First-principles data

Compound & Case & Functional & Remark & Log10 of the net rate per site in s⁻¹, ignoring competing reactions (250 °C) & Log10 of the net rate per site in s⁻¹, ignoring competing reactions (400 °C) & Log10 of the net rate per site in s⁻¹, ignoring competing reactions (550 °C) \\
\hline
methyl-terminated amorphous SiO2 with residual OH (2.8 Si-CH3 and 1.4 OH per nm²), a model of SiOCH & reaction O-[C4H12NSi]* + MoCl5 → O-MoCl4* + [C4H12NSi]Cl at a full inhibitor layer of bis(dimethylamino)dimethylsilane (bound by SiMe2(NMe2)2 + H* → SiC4H12N* + C2H7N; 0.7 per nm²), in-plane cell area 1.45 nm², pressure of the gas 10 Pa & transition-state theory on r²SCAN+rVV10 & not checked against measurements; one patch of a glass that a learned potential made; the adsorbed precursor is ionized, so this holds only at about one per cell; the slab may have a lower form; with estimated vibrations & -20.4 & -16.1 & -13.3 \\